Calculated properties

monoclinic Ba₅Ag (C2/m) | r2SCAN | net magnetic moment: 0.00 μB/atom